Calculated properties

r2SCAN meta-GGA run on NiP2 (nickel diphosphide) (space group Pnnm) finished: density of states within about 0.4 eV of the Fermi level = 0.209 states/eV per atom